DFT results

polar orthorhombic (Pca21) ZrO2 with Mg on 6.25% of the cation sites and W on 6.25% of the cation sites, stress-free, one quasi-random Zr28Mg2W2O64 cell by r2SCAN+rVV10 → effective coordination number of O 3.3, mean bond distance of O to its bonded neighbours 2.120 Å
P21/c monoclinic phase of HfO₂ with Ca dopants on 3.12% of cation sites and Mo co-dopants on 3.12%, stress-free, one quasi-random Hf30CaMoO64 cell by r2SCAN+rVV10 → effective coordination number of O 3.4, mean bond distance of O to its bonded neighbours 2.120 Å